Q: What does LDA give for a two-dimensional crystal of FeCr₂InO₄Cl₄ (remark: not the ground state; doubtful: it includes the strain energy of another functional's geometry)?
A: The energy of mixing from InCr3O4Cl4 and InFe3O4Cl4 as such sheets is 6.751 meV/atom.